Computed values

α-quartz silica, B_{i} center, M_tot = 1 μ_B at q = +2, M_tot = 0 μ_B at q = +1, metastable state at q = +2
functional: DD-r²SCAN
remark: one charge is never the lowest (negative U); such barriers missed their lab check, and real ones can be far lower
classical capture barrier from the configuration-coordinate curves (hole capture at charge +1): 0.11 eV
Marcus capture barrier (hole capture at charge +1): 0.03 eV

baddeleyite-type hafnium oxide, (Ta_{Hf}–N_{O}) defect complex, charge +1, spin 1/2, on the O site with 3 Hf at a mean 2.08 Å, about C1 symmetry, nucleus: O with 3 Hf at 2.05 to 2.13 Å, 2.79 Å from the atom with the most spin
functional: PBEsol on HSE06 geometries
remark: this charge is never the stable one; the sign means little, as η is near 1
quadrupole coupling eQVzz/h of ¹⁷O: 0.67 MHz

the reaction N2O* → N2* + O* on Mo(110) precovered with 2.3 acac per nm², 1.75 nm² cell, acac: acetylacetonate
functional: optB88-vdW//rev-vdW-DF2
remark: the same calculation in rev-vdW-DF2 missed its lab check on clean surfaces' barriers; the layer has a lower arrangement that the search missed; the layer rearranges into a higher form than its reference, and a lower one may exist
energy of the transition state relative to the gas-phase reactant: -2.92 eV

wurtzite gallium nitride in P63mc, (N_{i}–Sc_{Ga}) defect complex, charge -1, C1 symmetry, local vibrational mode: the highest of 5, an asymmetric N-N-Ga stretch
functional: DFT (r2SCAN)
remark: the structure may be metastable in r2SCAN
share of the mode's kinetic energy (on the defect's N): 0.66
share of the mode's kinetic energy (on an N 1.45 Å from the defect's N): 0.31
angle of the motion from the c axis (for the defect's N): 63 degrees

zircon-type hafnium silicate, (Si_{Hf}–Si_{Hf}) defect complex, charge +1, spin 1/2, about C1 symmetry, nucleus: O with 1 Si at 1.70 Å and 1 Hf at 2.35 Å, with the most spin
functional: r²SCAN on HSE06 geometries
remark: in a test radical the isotropic part was over 25% off the all-electron value
isotropic ¹⁷O hyperfine coupling a: -87.4 MHz
axial ¹⁷O hyperfine coupling b (A∥ = a + 2b): -118 MHz

(001)-oriented SrZrO3/BaZrO3 perovskite superlattice, alternating 1 and 1 cation layers, zero stress, P21/m, pseudocubic a ≤ b, monodomain at 0 K, clamped
functional: DFT (LDA)
remark: not checked against measurements
lowest principal static permittivity: 32.5
middle principal static permittivity: 37.8
highest principal static permittivity: 45.7

clean hexagonal La2O3(0001), O atom (bonded to H and C, and to La of the surface; donating an H bond to O) of intact adsorbed MeOH, coverage = 0.83/nm2
functional: HSE06 ΔSCF on r²SCAN+rVV10 geometries
remark: its lab check passed, but had no case like this; at best metastable, as a reacted form is lower; a little less sure, as it converged slowly
core-level O 1s binding energy (from the vacuum level of the adsorbate-free surface, calibrated to one measured line): 537.08 eV

aniline adsorbed on bare amorphous Al2O3, not dissociated, surface concentration 0.90E14 cm-2
functional: r²SCAN+rVV10
remark: one small patch, and a learned potential made the glass
net Bader charge on the adsorbate: 0.03 e
vacuum level shift on adsorption: -1.25 eV

beta-gallium oxide, Co_{Ga} center, Ga site with O coordination number 6 and average bond distance 2.00 Å, supercell moment 1 μB for charge +1, 0 μB for charge 0
functional: HISS + one-dimensional multiphonon theory with HSE06 coupling
remark: the spin is unsure; the host also self-traps holes; such values missed their lab check badly, and real capture can be far faster
direct multiphonon capture cross-section at 300 K (hole capture at charge 0): 7.9e-17 cm²

fcc nickel, vacancy-mediated Ag diffusion on the Ni sublattice, path: the lowest for long-range travel
functional: DFT-PBEsol
remark: the same calculation in RPBE missed its lab check
migration volume (positive if pressure raises the barrier): 1.6 Å³
slope of the migration barrier with tensile biaxial strain in the (111) plane (minimum over orientations): -44 meV/%
slope of the migration barrier with tensile biaxial strain in the (111) plane (maximum over orientations): -21 meV/%
slope of the migration barrier with tensile strain under uniaxial stress along [100] (minimum over orientations): -90 meV/%
slope of the migration barrier with tensile strain under uniaxial stress along [100] (maximum over orientations): 48 meV/%

2×1-reconstructed Si(100) slab with both atoms of every dimer singly F-terminated, surface F atom (bonded to Si of the adsorbate; level with the adsorbate-free surface's top heavy atom) beside reacted SiH3(NiPr2) (split into C6H16FNSi (with F from the slab, with no bond to the surface) and H (on Si)), coverage = 0.85/nm2
functional: PBEsol ΔSCF on r²SCAN+rVV10 geometries
remark: its lab check passed, but had no case like this; other products may be lower
core-level F 1s binding energy (from the vacuum level of the adsorbate-free surface, calibrated to one measured line): 691.30 eV

CH3CH2OH adsorbed on the (0001) surface of ruthenium precovered with 0.6 p-cymene per nm², 1.59 nm² cell, cymene: p-cymene
functional: optB88-vdW//rev-vdW-DF2
remark: the same calculation in rev-vdW-DF2 missed its lab check on clean surfaces; the clean surface's cell may differ in width
change in adsorption energy from the clean surface (positive if weaker): 0.07 eV

splitting of Rh(acac)* into Rh(CH3C(O)CHC(CH2)O)* and H* on the (100) surface of rhodium, acac: acetylacetonate
functional: optB88-vdW//rev-vdW-DF2
remark: the same calculation in rev-vdW-DF2 missed its lab check
activation barrier from the adsorbed reactant: 0.32 eV